Computed values

Calculations on the second intermediate in the aqueous cleavage of the Ge-Ge bond of Ge(OH)F2-GeH3 (a cluster model of germanium) by F⁻ (3 further explicit waters, etchant at 1 mol/L, associative path; at this point: with the bond broken and a new group on the center) with ωB97M-V/SMD//B3LYP-D4 yield an intrinsic atomic orbital partial charge on the central germanium atom of 1.88 e and a q_IAO(leaving Ge) of -0.33 e.
With ωB97M-V/SMD//B3LYP-D4, we obtain for the intermediate in the aqueous cleavage of the Ge-H bond of GeH3-H by NH2O⁻ (3 further explicit waters, etchant at 1 mol/L, direct path with no adduct; at this point: with the bond broken and a new group on the center) an intrinsic atomic orbital partial charge on the central germanium atom of 0.81 e, a q_IAO(leaving H) of -0.63 e and a WBI(Ge–O, new bond) of 0.68.